Computed values

BiAlH6 in Fm-3m / LDA / formation energy 0.2 eV per atom
LaFe2AlO6 in P4/mmm, tetragonal / WC (remark: doubtful: it includes the strain energy of another functional's geometry) / formation energy -1.8 eV per atom
PbSi8C in R3m, rhombohedral / vdW-DF3-opt2 / formation energy 0.4 eV per atom
Sn2Ge11Si in R3m, rhombohedral / GGA-PBEsol / formation energy 0.1 eV per atom
RbYbSe2 in R-3m, rhombohedral / SevenNet-0 (machine-learned potential) (remark: doubtful: it relaxed to a cell whose proportions differ from the given one's by over 8%) / formation energy -1.3 eV per atom
GeSeS in P4/mbm, tetragonal / SevenNet-l3i5 (machine-learned potential) / formation energy 0.0 eV per atom
Au5Si in C2/m, monoclinic / OFR2 (remark: doubtful: it includes the strain energy of another functional's geometry) / formation energy 0.0 eV per atom
ordered BeCl1.5I0.5 in Cm, monoclinic / r²SCAN+D3(BJ) / formation energy -1.4 eV per atom
C28F14O6 in P21/c, monoclinic / MS-PBEl (remark: doubtful: it includes the strain energy of another functional's geometry) / formation energy -0.6 eV per atom
Mo3Co2Cu3 in R32 / vdW-DF-cx (remark: doubtful: it includes the strain energy of another functional's geometry) / formation energy 0.3 eV per atom
Co6Pd2FeNi in Amm2 / PET-OMat-S (machine-learned potential) / formation energy 0.0 eV per atom
Fe3CoMn2 in C2/m / SevenNet-0 (machine-learned potential) / formation energy 0.0 eV per atom
SnV2Te4 in C2/m / AM05 (remark: doubtful: it includes the strain energy of another functional's geometry) / formation energy -0.2 eV per atom
SnHg2ZnTe4 in R3m, rhombohedral / WC (remark: doubtful: it includes the strain energy of another functional's geometry) / formation energy -0.1 eV per atom
In8Bi2AsP3 in Pm, monoclinic / vdW-DF2 / formation energy 0.0 eV per atom
PtAuPb2 in P-3m1 / MS2 / formation energy -0.2 eV per atom
CdSiH6 in R-3 / GGA-PBEsol / formation energy 0.2 eV per atom
Rb4IrS4 in C2/m, monoclinic / r²SCAN (remark: not the ground state) / formation energy -0.9 eV per atom
KHgBr3 in Pm-3m, cubic / GGA-PBEsol / formation energy -1.0 eV per atom [measured: KHgBr3 (phase not stated): formation enthalpy = -550.2 kJ/mol]
BeCdHgSe3 in Cm, monoclinic / GGA-PBEsol / formation energy -0.5 eV per atom
WTa2S2Se4 in Cm, monoclinic / r²SCAN+D3(BJ) / formation energy -1.0 eV per atom
Bi3SbTe6 in R-3m, rhombohedral, R-3m ordered phase, 0% dissimilar pairs / rev-vdW-DF2 / formation energy -0.2 eV per atom
Fe3Co4Ge2 in P-3m1, trigonal / GGA-PBEsol / formation energy -0.2 eV per atom
MgCd3SeTe3 in Amm2 / r²SCAN+D4 (remark: doubtful: it includes the strain energy of another functional's geometry) / formation energy -0.7 eV per atom
Nb3Te2 in I4/mmm, tetragonal / vdW-DF2 (remark: doubtful: it includes the strain energy of another functional's geometry) / formation energy -0.1 eV per atom
ordered GaAs0.8Sb0.2 in R-3m, rhombohedral / GGA-PBEsol / formation energy 0.0 eV per atom
CdHg3Zn3Te7 in R3m, rhombohedral / SG4 / formation energy -0.2 eV per atom
Cu3TeS3F in R3m, rhombohedral / HSE / formation energy -0.5 eV per atom
WTi2 in P-1 / PET-MAD-S 1.6 (machine-learned potential) / formation energy 0.0 eV per atom
Hf3Ni4Ge4 in Immm / PET-OMat-S (machine-learned potential) / formation energy -0.7 eV per atom
Rb2Al2As2O in C2/m, monoclinic / MACE-MPA-0 (machine-learned potential) / formation energy -1.1 eV per atom
Ga4Al3InAs6Bi2 in Cm, monoclinic / r²SCAN / formation energy -0.3 eV per atom